DFT results

Ca2AgO3 (space group C2/m) by r2SCAN => ΔHf -2.2 eV atom⁻¹
In2GeSe4 (space group C2/m, monoclinic) by r2SCAN+rVV10 => ΔHf -0.5 eV atom⁻¹
Sr2MnNbO6 (space group C2/m) by r2SCAN+U => ΔHf -3.0 eV atom⁻¹
Ag4CdSi2S7 (space group Cc, monoclinic) by r2SCAN => ΔHf -0.5 eV atom⁻¹
Cd4SeS3 (space group Pmn21, orthorhombic) by r2SCAN+rVV10 => ΔHf -0.8 eV atom⁻¹
SmSF (space group P4/nmm, tetragonal) by r2SCAN => ΔHf -3.4 eV atom⁻¹
Ga2CrS4 (space group P-1, triclinic) by r2SCAN+rVV10 => ΔHf -0.8 eV atom⁻¹
Cd2Sn2AsP3 (space group C2, monoclinic) by r2SCAN+rVV10 => ΔHf -0.2 eV atom⁻¹